crystal & system & theory & remark & result \\
\hline
TS geometry for migration of atomic oxygen into Rh(111) & θ_O = 14.2 nm⁻² (8 atoms/cell), least-bound adatom between its lowest on-surface minimum and its lowest subsurface minimum at depth ≤ 2.15 Å, rest of the adlayer still adsorbed & rev-vdW-DF2 & the saddle leads to a state with a displaced host atom & largest O-induced displacement of a host atom (all O atoms in the cell combined) 1.42 Å; E_strain of the host lattice (whole cell, due to all O atoms) 3.07 eV \\
TS geometry for migration of atomic oxygen into Ru(10-11) & O at 1.5 at./nm², between its strongest binding sites 0 to 2.15 Å and 2.15 to 4.3 Å under the surface & rev-vdW-DF2 & - & maximum atomic displacement d_max in the host 0.55 Å; lattice distortion energy of the host 2.27 eV \\
subsurface O interstitial in TiN(100) & 5.6 O/nm² adlayer (4 per cell), weakest-bound atom placed in its most stable position 2.15 to 4.3 Å beneath the surface, all others adsorbed & rev-vdW-DF2 & metastable, as a structure with a displaced host atom lies over 1 eV lower & largest O-induced displacement of a host atom (all O atoms in the cell combined) 0.81 Å; E_strain of the host lattice (whole cell, due to all O atoms) 8.12 eV \\